atomic H adsorbed on bare CoSi2(111), ending in a Si-Co-Si trilayer (0.91 adsorbates per nm²) was studied in r²SCAN+rVV10, where its sum of the net atomic Bader charges over the adsorbate equals -0.45 e, its adsorbate-induced work-function shift, Δφ equals -0.07 eV and its adsorbate spin magnetic moment from Hirshfeld partitioning (absolute value) equals 0.00 μB. Within rev-vdW-DF2, CH₃CH₂CH₂C on Ru/Si-terminated RuSi(110) (CsCl prototype) is found to have a Bader net charge Q_ads of -0.95 e, a work function shift on adsorption at 1 adsorbate per 0.97 nm² of -0.38 eV and an ω_max of the adsorbate (harmonic) of 3011 cm⁻¹. MoO₂Cl₂ on C₂H₅-precovered Mo(110) (3.6 C₂H₅/nm²) (slab cell with a surface area of 1.12 nm²) was studied in rev-vdW-DF2 (remark: it may split as it lands), where its Bader net charge Q_ads equals -2.26 e, its ΔWF on adsorption equals 0.89 eV and its ω_max of the adsorbate (harmonic) equals 502 cm⁻¹. CH4 adsorbed on fluorinated α-Al2O3(0001), with 15.3 bridging F per nm² (coverage 0.73 per nm², intact) was studied in r²SCAN+rVV10, where its sum of the net atomic Bader charges over the adsorbate equals 0.01 e and its vacuum level shift upon adsorption equals 0.00 eV. Within r²SCAN+rVV10, TiI₄ adsorbate on a bare silicon (100) substrate, p(2×2) buckled-dimer surface (coverage 0.85 × 10¹⁴ cm⁻², molecular state) (remark: at best metastable, as a reacted form is lower in r2SCAN+rVV10) is found to have a sum of the net atomic Bader charges over the adsorbate of -0.49 e, a vacuum level shift upon adsorption of 0.05 eV and an adsorbate spin magnetic moment from Hirshfeld partitioning (absolute value) of 1.02 μB. COS on a free-standing MoS₂ monolayer (coverage 0.72 × 10¹⁴ cm⁻², molecular state) was studied in r²SCAN+rVV10, where its sum of the net atomic Bader charges over the adsorbate equals 0.00 e and its vacuum level shift upon adsorption equals -0.06 eV. Al(CH₃)F on Rh(111) was studied in rev-vdW-DF2 (remark: some starts fell apart, so it may be short-lived), where its Bader net charge Q_ads equals 0.98 e, its work function shift on adsorption at 1 adsorbate per 1.01 nm² equals 0.15 eV and its ω_max of the adsorbate (harmonic) equals 2974 cm⁻¹. Within r²SCAN+rVV10, H₂ adsorbed on hydroxylated α-quartz SiO₂(0001) with 9.7 geminal OH groups per nm² (coverage 0.70 × 10¹⁴ cm⁻², molecular state) is found to have a sum of the net atomic Bader charges over the adsorbate of 0.00 e and a vacuum level shift upon adsorption of -0.01 eV.